cadmium tin telluride CdSnTe3 (R3m), (11-20) slab, 6.6-Å-thick slab / MACE-MPA-0 (machine-learned potential) / surface energy per unit area: 0.2 J m-2
intermetallic Ti4CrFe2Ni (11-20) (R3m), 6.3-Å-thick slab / r2SCAN+rVV10 (remark: doubtful) / computed energy gap: 0.0 eV
Pd4 S5 Te3 (R3) / r²SCAN (remark: doubtful: it includes the strain energy of another functional's geometry) / ΔEf: -0.2 eV atom⁻¹
intermetallic NiCu2 (100) (Immm), 5.0-Å-thick slab / EAM (force field) / surface energy per unit area: 2.6 J m-2